{"formula": "ScTiH4", "sg": "R-3m, rhombohedral", "case": "Nb(Ti), 1 in 4", "xc": "GGA-PBE", "D(E) averaged from about 0.4 eV below to about 0.4 eV above E_F [states/eV per atom]": 0.335}
{"formula": "B2 TiRu", "sg": "Pm-3m, cubic", "xc": "GGA-PBEsol", "D(E) averaged from about 0.4 eV below to about 0.4 eV above E_F [states/eV per atom]": 0.289}
{"formula": "Ag3Pt", "sg": "Pm-3m", "xc": "GGA-PBEsol", "D(E) averaged from about 0.4 eV below to about 0.4 eV above E_F [states/eV per atom]": 0.306, "Drude ħω_p (rms average over x, y and z) [eV]": 7.103, "product of resistivity and electron mean free path, averaged over directions [10⁻¹⁶ Ω m²]": 9.445, "ΔH_mix from the Fm-3m end members Pt and Ag [meV atom⁻¹]": 15.89}
{"formula": "ZrCuSiP", "sg": "P4/nmm, tetragonal", "case": "v(Zr)⁰, 32-atom cell", "xc": "r2SCAN meta-GGA", "D(E) averaged from about 0.4 eV below to about 0.4 eV above E_F [states/eV per atom]": 0.242}
{"formula": "NaAlGe", "sg": "P4/nmm, tetragonal", "case": "Bi(Ge), 1 in 8", "xc": "r2SCAN meta-GGA", "D(E) averaged from about 0.4 eV below to about 0.4 eV above E_F [states/eV per atom]": 0.126}
{"formula": "ScSn3", "sg": "P6_3/mmc, hexagonal", "xc": "PBEsol+SOC", "D(E) averaged from about 0.4 eV below to about 0.4 eV above E_F [states/eV per atom]": 0.601}
{"formula": "TaNbN", "sg": "P3m1, trigonal", "case": "v(Ta)⁰, 27-atom cell", "xc": "GGA-PBEsol", "D(E) averaged from about 0.4 eV below to about 0.4 eV above E_F [states/eV per atom]": 0.453}
{"formula": "pyrite-type IrO2", "xc": "vdW-DF2", "D(E) averaged from about 0.4 eV below to about 0.4 eV above E_F [states/eV per atom]": 0.627}
{"formula": "Re2Mo2S3Se2Te3", "sg": "Cm, monoclinic", "xc": "PBE+D3(BJ)", "D(E) averaged from about 0.4 eV below to about 0.4 eV above E_F [states/eV per atom]": 0.414, "mixing enthalpy with respect to Cm Mo4S3Se2Te3 and Cm Re4S3Se2Te3 [meV atom⁻¹]": 21.99}
{"formula": "LaTe3", "case": "freestanding sheet", "xc": "GGA-PBEsol", "D(E) averaged from about 0.4 eV below to about 0.4 eV above E_F [states/eV per atom]": 0.723}
{"formula": "Hf2Zr3AlN6", "sg": "C2", "xc": "AM05", "D(E) averaged from about 0.4 eV below to about 0.4 eV above E_F [states/eV per atom]": 0.228}
{"formula": "WCr3O8", "sg": "Cmmm, orthorhombic", "case": "Li(i)⁰, 24-atom cell", "xc": "GGA-PBEsol", "D(E) averaged from about 0.4 eV below to about 0.4 eV above E_F [states/eV per atom]": 0.297, "spin polarisation near the Fermi level [%]": 52.86, "total magnetization of the cell [μB]": 16.3, "largest local spin magnetic moment μ_spin [μB]": 2.556}
{"formula": "MoAs", "sg": "P6_3/mmc, hexagonal", "case": "v(As)⁰, 32-atom cell", "xc": "r2SCAN meta-GGA", "D(E) averaged from about 0.4 eV below to about 0.4 eV above E_F [states/eV per atom]": 0.545}
{"formula": "TaNbN2", "sg": "P-6m2", "case": "neutral Ta vacancy, 36-atom cell", "xc": "DFT-LDA", "D(E) averaged from about 0.4 eV below to about 0.4 eV above E_F [states/eV per atom]": 0.194}
{"formula": "A15 Nb3Ir", "case": "Pd(Ir), 1 in 8", "xc": "GGA-PBEsol", "D(E) averaged from about 0.4 eV below to about 0.4 eV above E_F [states/eV per atom]": 0.794}
{"formula": "ZrTa2C3", "sg": "P-3m1", "case": "neutral C vacancy (site 3 of 4), 36-atom cell", "xc": "GGA-PBEsol", "D(E) averaged from about 0.4 eV below to about 0.4 eV above E_F [states/eV per atom]": 0.296}
{"formula": "B2 MgY", "sg": "Pm-3m", "case": "Ag substituting for Y, 1 in 16", "xc": "r2SCAN meta-GGA", "D(E) averaged from about 0.4 eV below to about 0.4 eV above E_F [states/eV per atom]": 0.943}
{"formula": "La3In8Pb", "sg": "Pmmm, orthorhombic", "case": "Cd(In) (site 3 of 5), 6.25% Cd", "xc": "GGA-PBEsol", "remark": "doubtful", "D(E) averaged from about 0.4 eV below to about 0.4 eV above E_F [states/eV per atom]": 0.492}
{"formula": "Co2PtPd", "sg": "Cmmm, orthorhombic", "case": "Pd(Pt)⁰, 32-atom cell", "xc": "GGA-PBE", "D(E) averaged from about 0.4 eV below to about 0.4 eV above E_F [states/eV per atom]": 1.244, "spin polarisation near the Fermi level [%]": -68.32, "total magnetization of the cell [μB]": 36.46, "largest local spin magnetic moment μ_spin [μB]": 1.930}
{"formula": "Pt5NiGe3Si", "sg": "Amm2, orthorhombic", "case": "Sb(Ge) (7-fold site), 1 in 9", "xc": "GGA-PBE", "D(E) averaged from about 0.4 eV below to about 0.4 eV above E_F [states/eV per atom]": 0.393}
{"formula": "ZrNb2CN2", "sg": "C2/m, monoclinic", "case": "Hf(Zr), 1 in 5", "xc": "GGA-PBEsol", "D(E) averaged from about 0.4 eV below to about 0.4 eV above E_F [states/eV per atom]": 0.399}
{"formula": "Si2CGe", "sg": "Pmn21", "xc": "PBE+D3(BJ)", "D(E) averaged from about 0.4 eV below to about 0.4 eV above E_F [states/eV per atom]": 0.137}
{"formula": "HfZr4TiN6", "sg": "Cm, monoclinic", "case": "C(N) (site 3 of 6), 1 in 18", "xc": "GGA-PBE", "D(E) averaged from about 0.4 eV below to about 0.4 eV above E_F [states/eV per atom]": 0.297}
{"formula": "WMoN2", "sg": "Cm, monoclinic", "xc": "GGA-PBEsol", "D(E) averaged from about 0.4 eV below to about 0.4 eV above E_F [states/eV per atom]": 0.525}